Calculated properties

Compound, Space group, Functional, AgIn2–AuIn2 mixing energy (I4/mcm endmembers as reference) [meV/atom]
AgAu3In8, No. 89, HSE03, -4.443